When gaseous Ru(GeCl3)2(CO)4 (from the crystal with space group P21, 4 formula units per primitive cell) is calculated with rev-vdW-DF2, the dipole moment is 5.28 D, the mean Ru-C bond length is 1.958 Å and the mean Ru-Ge bond length is 2.548 Å.

We ran ωB97M-V without VV10//ωB97X-D3(BJ) on gaseous Ru(OAc) (name: (acetato)ruthenium) and found that its dipole moment is 2.25 D.

When gaseous IrO(acac)(CO) (acac: acetylacetonate) is calculated with ωB97X-D3(BJ), the dipole moment is 5.20 D.

We ran PBE0-D3(BJ) on gaseous GeCl3(OAc) and found that its dipole moment is 2.43 D, its HOMO energy is -8.63 eV, its computed HOMO-LUMO gap is 6.61 eV, its zero-point energy is 147.2 kJ/mol, its standard entropy at 298 K is 435 J/(mol K) and its harmonic wavenumber of the strongest infrared band is 1272 cm-1.

We ran ωB97X-D3(BJ) on gaseous WOF3I and found that its dipole moment is 1.15 D.

When gaseous GaCl3(PH3) is calculated with PBE0-D3(BJ), the dipole moment is 5.82 D, the HOMO energy is -8.70 eV, the computed HOMO-LUMO gap is 7.41 eV, the zero-point energy is 80.7 kJ/mol, the standard entropy at 298 K is 400 J/(mol K) and the harmonic wavenumber of the strongest infrared band is 427 cm-1.

When gaseous LaBr2 is calculated with PBE0-D3(BJ), the dipole moment is 5.07 D, the HOMO energy is -4.41 eV, the computed HOMO-LUMO gap is 2.19 eV, the zero-point energy is 2.9 kJ/mol, the standard entropy at 298 K is 338 J/(mol K) and the harmonic wavenumber of the strongest infrared band is 232 cm-1.

We ran ωB97M-V without VV10//ωB97X-D3(BJ) on gaseous YBr (name: yttrium monobromide) and found that its dipole moment is 2.86 D.

When gaseous AlCl2(SH) (name: dichloro(sulfanyl)aluminium) is calculated with ωB97M-V without VV10//ωB97X-D3(BJ), the dipole moment is 0.98 D.

We ran PBE0-D3(BJ) on gaseous MgCl(OtBu) and found that its dipole moment is 1.74 D, its HOMO energy is -7.43 eV, its computed HOMO-LUMO gap is 6.01 eV, its zero-point energy is 332.4 kJ/mol, its standard entropy at 298 K is 396 J/(mol K) and its harmonic wavenumber of the strongest infrared band is 1276 cm-1.

We ran ωB97X-D3(BJ) on gaseous BCl2 and found that its dipole moment is 0.28 D.

When gaseous WCl5(NHMe) is calculated with PBE0-D3(BJ), the dipole moment is 4.42 D, the HOMO energy is -8.18 eV, the computed HOMO-LUMO gap is 3.57 eV, the zero-point energy is 160.3 kJ/mol, the standard entropy at 298 K is 486 J/(mol K) and the harmonic wavenumber of the strongest infrared band is 369 cm-1.

When gaseous Sc(OH)3 (name: trihydroxoscandium) is calculated with ωB97M-V without VV10//ωB97X-D3(BJ), the dipole moment is 0.00 D.

When gaseous Fe(dmamp)2 (dmamp: 1-dimethylamino-2-methyl-2-propoxo) is calculated with PBE0-D3(BJ) (remark: a ground state's spin is unsure), the dipole moment is 2.40 D, the HOMO energy is -5.04 eV, the computed HOMO-LUMO gap is 4.72 eV, the zero-point energy is 1049.4 kJ/mol, the standard entropy at 298 K is 635 J/(mol K) and the harmonic wavenumber of the strongest infrared band is 3006 cm-1.

We ran scalar-relativistic r2SCAN on a pair of neutral N and As atoms in vacuum (lowest electronic state found, positive when As carries the partial positive charge) and found that its dipole moment (1.5 Å apart) is 2.91 D.

When an isolated pair of neutral Hf and W atoms (lowest electronic state found, positive if the W end is positive) is calculated with scalar-relativistic r2SCAN, the dipole moment (1.5 Å apart) is -0.77 D, the dipole moment (1.6 Å apart) is -1.57 D, the dipole moment (1.8 Å apart) is -1.60 D, the dipole moment (2 Å apart) is -1.08 D and the dipole moment (2.2 Å apart) is -0.82 D.

We ran ωB97M-V without VV10//ωB97X-D3(BJ) on gaseous AlH(SH) (name: hydrido(sulfanyl)aluminium) and found that its dipole moment is 1.50 D.

When a pair of neutral O and Zn atoms in vacuum (lowest electronic state found, positive when Zn carries the partial positive charge) is calculated with scalar-relativistic r2SCAN, the dipole moment (0.4 Å apart) is -0.62 D, the dipole moment (0.45 Å apart) is -1.02 D, the dipole moment (0.5 Å apart) is -1.30 D, the dipole moment (0.6 Å apart) is -1.62 D, the dipole moment (0.7 Å apart) is -1.61 D and the dipole moment (0.8 Å apart) is -1.13 D.

When gaseous BH3(AsH3) (name: (arsine)trihydridoboron) is calculated with ωB97M-V without VV10//ωB97X-D3(BJ), the dipole moment is 3.88 D.

We ran scalar-relativistic r2SCAN on an isolated pair of neutral Ga and Ge atoms (lowest electronic state found, positive if the Ge end is positive) and found that its dipole moment (0.6 Å apart) is 0.08 D, its dipole moment (0.7 Å apart) is 0.16 D, its dipole moment (0.8 Å apart) is 0.06 D, its dipole moment (0.9 Å apart) is -0.11 D, its dipole moment (1 Å apart) is -0.20 D and its dipole moment (1.1 Å apart) is -0.04 D.

We ran ωB97M-V without VV10//ωB97X-D3(BJ) on gaseous NiI(NH2) (name: amidoiodonickel) and found that its dipole moment is 3.56 D.

We ran PBE0-D3(BJ) on gaseous [InH2(OMe)]2 and found that its dipole moment is 0.04 D, its HOMO energy is -7.55 eV, its computed HOMO-LUMO gap is 6.68 eV, its zero-point energy is 285.5 kJ/mol, its standard entropy at 298 K is 451 J/(mol K) and its harmonic wavenumber of the strongest infrared band is 577 cm-1.

When gaseous RuO is calculated with PBE0-D3(BJ) (remark: spin-orbit coupling is treated only roughly), the dipole moment is 3.77 D, the HOMO energy is -6.39 eV, the computed HOMO-LUMO gap is 3.59 eV, the zero-point energy is 5.5 kJ/mol, the standard entropy at 298 K is 237 J/(mol K) and the harmonic wavenumber of the strongest infrared band is 920 cm-1.

We ran PBE0-D3(BJ) on gaseous Si(CF3)Cl3 and found that its dipole moment is 1.21 D, its HOMO energy is -9.73 eV, its computed HOMO-LUMO gap is 9.00 eV, its zero-point energy is 52.7 kJ/mol, its standard entropy at 298 K is 396 J/(mol K) and its harmonic wavenumber of the strongest infrared band is 1152 cm-1.